Simulation summary

We ran PBEsol on Ba2ZrSnO6 (space group Fm-3m) (remark: doubtful: the cell and its end members may not have kept one structure) and found that its ΔH_mix relative to BaSnO₃ (Pm-3m) and BaZrO₃ (Pm-3m) is -29.09 meV/atom.